First-principles data

Calculations on the (10-10) surface of La3InN2 in P63/mmc with r²SCAN yield a surface energy per unit area of 0.72 J m-2. With r²SCAN, we obtain for MgAl2SiN4 in Pc, No. 7 a K0 of 199 GPa. With r²SCAN, we obtain for Ba7ThTa15MoO48 in P3, No. 143 an atomic volume of 15.3 Å³ per atom. With r2SCANh, we obtain for Cu8Cd7PdAl8S24 in P1, No. 1 a theoretical density of 4.07 g cm⁻³ and an energy above the convex hull of competing phases of 57 meV atom⁻¹. With r²SCAN, we obtain for a neutral aluminum vacancy (V_Al) in Ti2W2AlC3 in P-6m2, No. 187 a M_tot(with vacancy) − M_tot(pristine) of 0.00 Bohr magnetons. Calculations on the (101) surface of KBiO(SO4) in I-4, No. 82 with r²SCAN yield a surface energy per unit area of 0.09 J m-2. With r²SCAN, we obtain for Ce4FeCo3Si4 in P-42m, No. 111 an atomic volume of 18.6 Å³ per atom. Calculations on the (110) surface of ZnAlCrO4 in P4122, No. 91 with r²SCAN yield a surface energy per unit area of 1.72 J m-2. With r²SCAN, we obtain for La7RhTi7NbSb8O48 in P3, No. 143 a K0 of 104 GPa. Calculations on MgMoO4 in R-3, No. 148 with r2SCAN+rVV10 yield a shear modulus of 33 GPa and an E-modulus of 80 GPa. Calculations on the (0001) surface of ScWCN in P63mc, No. 186 with r²SCAN yield a surface energy per unit area of 3.13 J m-2. Calculations on Sr3IrO6 in R-3, No. 148 with HSE06 yield a calculated band gap of 2.18 eV. Calculations on Ba5Ni2Bi in I4/mcm, No. 140 with r²SCAN yield a site magnetic moment (max.) of 0.38 Bohr magnetons, a magnetization of 0.00 T, a modulus of the electron spin polarization P(EF) of 0.00 % and a magnetic energy difference ΔE = E_other − EFM (lowest-energy other order) of -6 meV per magnetic atom. With r²SCAN, we obtain for the (010) surface of Ru2Si in Pnma, No. 62 a surface energy per unit area of 2.39 J m-2. Calculations on Ca2AlNbO6 in R-3, No. 148 with G0W0 with spin-orbit coupling yield a calculated band gap of 5.64 eV. Calculations on the (001) surface of Ti2TaO2N in Pm, No. 6 with r²SCAN yield a surface energy per unit area of 1.76 J m-2. With r²SCAN, we obtain for Li3PO4 in P-43m, No. 215 a K0 of 81 GPa. Calculations on a neutral oxygen vacancy (V_O) in orthorhombic LaGaO3 with HSE06 yield a M_tot(with vacancy) − M_tot(pristine) of 0.00 Bohr magnetons. With r²SCAN, we obtain for Sc2O2S in P63/mmc a theoretical density of 3.78 g cm⁻³, an energy above the convex hull of competing phases of -34 meV atom⁻¹ and an atomisation energy per atom of 6.68 eV atom⁻¹. With r²SCAN, we obtain for the (001) surface of CsSc3Pt2Sn in I4/mmm, No. 139 a surface energy per unit area of 0.06 J m-2. Calculations on Li3TlF6 in P21/c with r2SCAN+rVV10 yield a DOS effective mass of electrons mde of 0.89 mₑ, a DOS effective mass md* for holes of 21.52 mₑ, a minimum CB to CB+1 separation ΔE_min around the CBM of 0.89 eV, a m*e along the lightest axis of 0.90 mₑ, a m*e along the heaviest axis of 0.93 mₑ and a splitting between the spin-up and spin-down conduction band minima of 0.00 eV. Calculations on Sr3Zr4Zn10 in P-6m2, No. 187 with r2SCAN+rVV10 yield a weighted surface energy of the Wulff shape of 0.78 J m-2, a Wulff area fraction of the main facet family of 62 %, a flatness of the equilibrium crystal shape of 3.02, an equilibrium crystal shape (ECS) elongation of 1, a Wulff crystal sphericity of 0.74 and a formation energy of a 5-nanometer particle of -0.128 eV atom⁻¹. Calculations on CuMg8Ni15O24 in Cm, No. 8 with r2SCAN+U yield a calculated band gap of 0.73 eV. Calculations on Rb2Mg5B4N8 in C2/c, No. 15 with r²SCAN yield a net spin moment of 0.00 Bohr magnetons per atom. Calculations on Zn4PoTe2Se in I-4, No. 82 with HSE06+D3 yield a calculated band gap of 1.83 eV. Calculations on Cu2Ti5O12 in P2/c, No. 13 with r2SCAN+U+rVV10 yield a theoretical density of 4.40 g cm⁻³ and an energy above the convex hull of competing phases of 64 meV atom⁻¹. With r2SCAN+U+rVV10, we obtain for NaCuO2 in Pmmn, No. 59 a theoretical density of 4.58 g cm⁻³ and an energy above the convex hull of competing phases of 38 meV atom⁻¹. With r²SCAN, we obtain for SrMg2F6 in P-31m, No. 162 a theoretical density of 3.39 g cm⁻³, an energy above the convex hull of competing phases of 21 meV atom⁻¹ and an atomisation energy per atom of 5.11 eV atom⁻¹. Calculations on the (100) surface of LiCu5Mg3Zn4Al4Se16 in P1, No. 1 with r²SCAN (remark: may be polar) yield a surface energy per unit area of 0.47 J m-2. With r2SCAN+rVV10, we obtain for Cu(BF4)F2 in P21/c a formation energy from the elements of -2.33 eV atom⁻¹. With r²SCAN, we obtain for MgCu4Sn-type LuMgNi4 a net spin moment of 0.00 Bohr magnetons per atom. With r²SCAN, we obtain for ScWC2 in P63/mmc, No. 194 a formation energy from the elements of -0.48 eV atom⁻¹.